DFT (PBEsol) gives SrNiGe2 (space group Cmcm, #63) (biaxial ε_∥ = +1.2%, (010) plane) a theoretical band gap of 0.00 eV.

MS0 gives BaNiPdP4 (space group I-4m2, #119) (-0.5% uniaxial strain parallel to [100]) a theoretical band gap of 0.00 eV.

DFT (r2SCAN) gives PdAu (space group R-3m, #166) a theoretical band gap of 0.00 eV.

PBEsol+DMFT gives CrBiTe2 (space group R-3m, #166) (under an applied pressure of 3 GPa) a theoretical band gap of 0.00 eV.

DFT (PBEsol) predicts that ZrNi4Sb (space group F-43m, #216) (biaxial ε_∥ = +2.4%, (001) plane) has a theoretical band gap of 0.00 eV.

Experimentally, BaCuSeF (P4/nmm) has a band gap of 3.0 eV (298 K, bulk, undoped). hybrid DFT (HSE06) gives BaCuSeF (space group P4/nmm, #129) (using the SrCuSeF cell parameters) a theoretical band gap of 2.53 eV.

HSEsol+SOC predicts that HgN2 (space group C2/m, #12) has a theoretical band gap of 1.36 eV.

hybrid DFT (HSE06) gives Mo2WPt6Cu3 (space group Cmmm, #65) (biaxial ε_∥ = +2%, (001) plane) a theoretical band gap of 0.00 eV.